Computed values

[r²SCAN] sodium sulphite [P-3, no. 147]: bulk modulus = 47 GPa
[r²SCAN] HfFe₃B₂ [P6/mmm, no. 191]: net moment = 0.71 μB/atom
[r²SCAN] Y₈Al [I4/mmm, no. 139]: volume = 31.1 Å³/atom
[r²SCAN+rVV10] Cs₈HBr₄Cl₃ [R-3m, no. 166]: volume = 43.3 Å³/atom
[r²SCAN] monazite-type strontium chromate(VI): mean electron mass = 9.70 m_e
[r²SCAN] ScCrFe [C2/m, no. 12]: energy of formation = 0.04 eV/atom
[r²SCAN] Zr₂RhIrGe₂ [Pmc2₁, no. 26]: unscreened plasma energy of free electrons = 2.94 eV, least unscreened plasma energy over polarisations = 2.55 eV, lowest plasmon = 19.79 eV, sunlight absorbed by an opaque piece = 49 %, daylight through a 10 nm film = 24 %, width of hyperbolic range = 0.00 eV
[r²SCAN+U] Mg₂VO₄ [I4₁/amd, no. 141]: Curie temperature = 3.0 K, mean field temperature = 4.0 K, Curie Weiss temperature = 4.0 K, magnon bandwidth = 4.5 meV, spin wave stiffness = 6.8 meV Å², exchange stiffness = 0.04 pJ/m